Calculated properties

Task: estimate the r²SCAN result for monoclinic ordered Sn0.7Ge0.3 [C2, no. 5].
Answer: magnetization M 0.00 Bohr magnetons per atom

Task: estimate the r²SCAN result for Sc2SnGe [C2/m].
Answer: formation energy -0.74 eV per atom

Task: estimate the r²SCAN result for Ni9Ge [R-3m].
Answer: shear modulus μ 97 GPa and modulus of elasticity 254 GPa

Task: estimate the r²SCAN result for a trigonal Ba3Sn4Ge2(01-13) slab [P-3m1, no. 164].
Answer: work function Φ 3.57 eV